Calculated properties

ZrB [R-3m, No. 166]; DFT-PBEsol; energy of formation -0.78 eV per atom
AgSbBr4 [P2/c]; r2SCAN+rVV10; energy of formation -0.58 eV per atom
Ba2MnB6O12 [R-3, No. 148]; DFT (r2SCAN); energy of formation -2.76 eV per atom
Ta2NbC3 [P-3m1, No. 164]; DFT (r2SCAN); energy of formation -0.68 eV per atom
LaB2C [R-3m]; DFT (r2SCAN); energy of formation -0.52 eV per atom
Zr5TaC6 [C2/m, No. 12]; DFT (r2SCAN); energy of formation -0.98 eV per atom
Hf24ZnGe15 [Imm2, No. 44]; DFT (r2SCAN); energy of formation -0.72 eV per atom
Pd7In5 [C2/m, No. 12]; DFT (r2SCAN); energy of formation -0.55 eV per atom
Tl2Ag2GeTe4 [Fmm2, No. 42]; r2SCAN+rVV10; energy of formation -0.20 eV per atom
antiperovskite Nd3PbN [Pm-3m]; DFT (r2SCAN); energy of formation -1.04 eV per atom
Pb2(PO4)I [P21/c]; DFT (r2SCAN); energy of formation -1.84 eV per atom
Hg [R-3m, No. 166], ISPIN = 1; DFT (r2SCAN); energy of formation 0.00 eV per atom
Ba3Ir(CN)3 [P6_3/m, No. 176]; r2SCAN+rVV10; energy of formation -0.80 eV per atom
Ho2MgGe2 [P4/mbm, No. 127]; DFT (r2SCAN); energy of formation -0.88 eV per atom
CsCOF3 [P2_1/c, No. 14]; r2SCAN+rVV10; energy of formation -2.19 eV per atom
AlSb3O6 [Cmc2_1, No. 36]; DFT (r2SCAN); energy of formation -1.72 eV per atom
InSnTe2 [R-3m, No. 166]; DFT (r2SCAN); energy of formation -0.31 eV per atom
Ti3Ge [P4_2/n, No. 86], ISPIN = 1; DFT (r2SCAN); energy of formation -0.48 eV per atom
A-site-ordered perovskite SmCu3Fe4O12; DFT (r2SCAN); energy of formation -1.59 eV per atom
Ti4NiSi4 [Pnma, No. 62]; DFT (r2SCAN); energy of formation -0.73 eV per atom
Ca3Ga2O6 [P2_1/c, No. 14]; DFT-PBEsol; energy of formation -2.51 eV per atom
Sr3WO6 [R-3, No. 148]; hybrid DFT (HSE06); energy of formation -2.78 eV per atom
La6CoO12 [R-3, No. 148]; r2SCAN+rVV10; energy of formation -3.05 eV per atom
ZnInPS [R3m, No. 160]; HSE06+D3; energy of formation -0.56 eV per atom